Computed values

1. Ni at the (11-24)[1-100] symmetric tilt grain boundary in hcp Ru, substituting for Ru, 3.1 solute atoms per nm²: r2SCAN nearest-neighbour Ni–Ru spacing (minimum) 2.29 Å, net atomic charge of the Ni solute from Bader analysis -0.02 e, expansion normal to the boundary relative to the clean boundary -0.08 Å